Calculated properties

Task: estimate the TASK result for NaNbO$_{3}$ (P4mm) (+1.8% shear strain between [001] and [110]) (remark: doubtful).
Answer: effective mass of electrons 0.50 m₀

Task: estimate the HSE06 result for Cr$_{2}$ZrS$_{4}$ (C2/m) (spins alternating (100) planes).
Answer: highest spin moment of any atom 3.385 Bohr magnetons

Task: estimate the r²SCAN+D3(BJ) result for LaClAt$_{2}$ (R3m).
Answer: mean atomic volume 40 A^3/atom

Q: What does r²SCAN give for Ag3Ru4 (R-3m) (-1% biaxial strain in the (0001) plane)?
A: The strain component in the direction normal to (0001) is 0.680 %.